First-principles data

Compound & Space group & Case & Functional & Remark & Result \\
\hline
Lu$_{2}$CoAl$_{3}$ & P6$_{3}$/mmc & (10-10) face & r2SCAN & - & work function φ 3.40 eV \\
C15 yttrium dialuminide & - & (100) face & r2SCAN & - & surface energy σ 1.47 J/m2 \\
phosphorus & C2/m & (010) face & r2SCAN+rVV10 & - & surface energy σ 0.14 J/m2 \\
Y$_{4}$C$_{5}$ & P2/m & (101) face & r2SCAN & - & work function φ 3.54 eV \\
ScTiP & Pnma & (001) surface & r2SCAN & - & surface energy σ 1.75 J/m2 \\
Ho$_{2}$CuSb$_{4}$ & P-4m2 & - & r2SCAN+rVV10, for its lowest face & - & surface energy γ 0.88 J/m2; Φ 4.36 eV \\
CaAgF$_{4}$ & I4/mcm & - & r2SCAN & - & total magnetic moment per atom 0.00 μB/atom \\
AgCuIn2Te2Se2 & C2 & (11-1) surface & r2SCAN+rVV10 & perhaps lowered by a distortion & surface energy σ 0.43 J/m2 \\
Zr2Co2In & P4/mbm & (310) surface & r2SCAN & - & surface energy σ 1.82 J/m2 \\
CsCl-type LiAu & Pm-3m & - & r2SCAN & - & heat of formation -0.53 eV/atom \\
Cu$_{2}$BeGeS$_{4}$ & I-42m & - & r2SCANh & - & heat of formation -0.63 eV/atom \\
Ag$_{2}$Au$_{2}$In & C2/c & (20-1) face & r2SCAN & - & work function φ 4.64 eV \\